Simulation summary

SrCaPb in Pnma, +3.6% shear strain between [010] and [001] by PET-OMat-S (machine-learned potential) → energy relative to the unstrained structure 3.029 meV atom⁻¹, shear stress 0.739 GPa
Zr3MoRu2Si3 in Amm2, -0.5% uniaxial strain along [001] by DFT-PBEsol → energy relative to the unstrained structure 0.394 meV atom⁻¹, uniaxial stress σ (positive in tension) -1.375 GPa
ScGe2 in Cmcm, -0.8% biaxial strain in the (001) plane by PET-OMAD-S (machine-learned potential) → energy relative to the unstrained structure 0.998 meV atom⁻¹, average in-plane stress (tensile positive) -1.133 GPa
MoPt3 in Pm-3m, -0.75% biaxial strain in the (001) plane by hybrid DFT (HSE06) (remark: doubtful) → energy relative to the unstrained structure 1.554 meV atom⁻¹, average in-plane stress (tensile positive) -2.440 GPa
Ge2SiN4 in I-42d, +2% uniaxial strain along [001], other dimensions held by PET-OMAD-S (machine-learned potential) → energy relative to the unstrained structure 3.883 meV atom⁻¹, uniaxial stress σ (positive in tension) 5.773 GPa
Ga2Al2NP3 in P3m1, +1.5% uniaxial strain along [0001] by DFT (r2SCAN) → energy relative to the unstrained structure 2.528 meV atom⁻¹, uniaxial stress σ (positive in tension) 3.056 GPa
pyrite-type SiN2, +1.2% uniaxial strain along [001] by PET-OMat-S (machine-learned potential) → energy relative to the unstrained structure 2.072 meV atom⁻¹, uniaxial stress σ (positive in tension) 7.294 GPa
Mg2AgF5 in Cmcm, +2% biaxial strain in the (001) plane by r2SCAN+D4 → energy relative to the unstrained structure 4.070 meV atom⁻¹, average in-plane stress (tensile positive) 2.625 GPa
In3Al2GaN5As in Cm, -1.5% uniaxial strain along [010] by MACE-MPA-0 (machine-learned potential) → energy relative to the unstrained structure 1.307 meV atom⁻¹, uniaxial stress σ (positive in tension) -1.887 GPa
R-Nb2O5, +2.4% uniaxial strain along [001], other dimensions held by PET-OMat-S+D3(BJ) (machine-learned potential) → energy relative to the unstrained structure 4.863 meV atom⁻¹, uniaxial stress σ (positive in tension) 4.101 GPa
nevskite (BiSe) in P-3m1, +1.5% shear strain between [11-20] and [0001] by vdW-DF3-opt2 → energy relative to the unstrained structure 0.558 meV atom⁻¹, shear stress 0.411 GPa
Bi2Sb4SeTe8 in Cm, +2.4% biaxial strain in the (001) plane by MACE-MPA-0+D3(BJ) (machine-learned potential) → energy relative to the unstrained structure 5.564 meV atom⁻¹, average in-plane stress (tensile positive) 1.129 GPa
Ti3VO8 in Immm, +1.5% biaxial strain in the (100) plane, other dimensions held by SevenNet-0 (machine-learned potential) → energy relative to the unstrained structure 5.079 meV atom⁻¹, average in-plane stress (tensile positive) 4.890 GPa
SnTaO3 in C2, +1.6% biaxial strain in the (100) plane, other dimensions held by DFT-PBEsol → energy relative to the unstrained structure 2.857 meV atom⁻¹, average in-plane stress (tensile positive) 2.216 GPa
HfWMn4 in F-43m, +1.5% uniaxial strain along [111] by DFT-PBEsol → energy relative to the unstrained structure 2.512 meV atom⁻¹, uniaxial stress σ (positive in tension) 4.179 GPa
CaC2 in I4/mmm, +4.5% biaxial strain in the (001) plane by SevenNet-0+D3(BJ) (machine-learned potential) → energy relative to the unstrained structure 23.15 meV atom⁻¹, average in-plane stress (tensile positive) 4.758 GPa
Sb2Sc2Se3Te3 in R3m, -1.5% biaxial strain in the (0001) plane, other dimensions held by rev-vdW-DF2 → energy relative to the unstrained structure 4.520 meV atom⁻¹, average in-plane stress (tensile positive) -1.700 GPa
Mn3Co4Al in Cmmm, +2.25% biaxial strain in the (001) plane, other dimensions held by MACE-MPA-0 (machine-learned potential) → energy relative to the unstrained structure 14.06 meV atom⁻¹, average in-plane stress (tensile positive) 8.082 GPa
Ca6MoWO12 in R-3, +3% uniaxial strain along [11-20] by DFT-PBEsol → energy relative to the unstrained structure 5.357 meV atom⁻¹, uniaxial stress σ (positive in tension) 4.355 GPa
RuAl3 in P63/mmc, +2% biaxial strain in the (11-20) plane, other dimensions held by MACE-MPA-0 (machine-learned potential) → energy relative to the unstrained structure 11.49 meV atom⁻¹, average in-plane stress (tensile positive) 5.710 GPa
NpRh2Ge2 in I4/mmm, +1.5% uniaxial strain along [001] by MACE-MPA-0 (machine-learned potential) → energy relative to the unstrained structure 1.608 meV atom⁻¹, uniaxial stress σ (positive in tension) 1.915 GPa
Co2AlSi2 in P-3m1, +3.38% shear strain between [1-100] and [11-20] by PET-MAD-S 1.6 (machine-learned potential) → energy relative to the unstrained structure 4.828 meV atom⁻¹, shear stress 3.820 GPa
Ba2CuO3 in Immm, -2.4% uniaxial strain along [010] by PET-OMAD-S (machine-learned potential) → energy relative to the unstrained structure 3.805 meV atom⁻¹, uniaxial stress σ (positive in tension) -3.029 GPa
InGaPAs in Cm, +3% uniaxial strain along [001], other dimensions held by MACE-MPA-0 (machine-learned potential) → energy relative to the unstrained structure 7.266 meV atom⁻¹, uniaxial stress σ (positive in tension) 3.005 GPa
Zr2TiS4Se2 in P3m1, +2% uniaxial strain along [11-20] by SevenNet-l3i5+D3(BJ) (machine-learned potential) → energy relative to the unstrained structure 2.604 meV atom⁻¹, uniaxial stress σ (positive in tension) 1.913 GPa
Cr4CoNiB4 in Pmmm, -1% biaxial strain in the (100) plane by MACE-MPA-0 (machine-learned potential) → energy relative to the unstrained structure 2.724 meV atom⁻¹, average in-plane stress (tensile positive) -5.100 GPa
W2S2SeTe in P3m1, -3% biaxial strain in the (0001) plane by MACE-MPA-0+D3(BJ) (machine-learned potential) → energy relative to the unstrained structure 25.85 meV atom⁻¹, average in-plane stress (tensile positive) -7.204 GPa
anosovite-type Ta3N5, +3% uniaxial strain along [001] by PET-OMat-S (machine-learned potential) → energy relative to the unstrained structure 10.26 meV atom⁻¹, uniaxial stress σ (positive in tension) 8.288 GPa
SrAu2GeO4 in I222, -1% uniaxial strain along [010] by DFT-PBEsol → energy relative to the unstrained structure 0.567 meV atom⁻¹, uniaxial stress σ (positive in tension) -1.011 GPa
MoSiGe in P3212, -1.5% biaxial strain in the (11-20) plane by DFT (r2SCAN) → energy relative to the unstrained structure 9.868 meV atom⁻¹, average in-plane stress (tensile positive) -7.508 GPa
WMo2S2Te4 in P3m1, -1% uniaxial strain along [11-20] by vdW-DF2 → energy relative to the unstrained structure 0.967 meV atom⁻¹, uniaxial stress σ (positive in tension) -1.058 GPa
Ru9Ni in P-6m2, -1.2% biaxial strain in the (0001) plane by GFN1-xTB (tight binding) → energy relative to the unstrained structure 5.481 meV atom⁻¹, average in-plane stress (tensile positive) -5.538 GPa